Simulation summary

* rhombohedral Ga2Co15Sm2 (space group R-3m, rhombohedral): DFT-PBE formation energy -0.10 eV per atom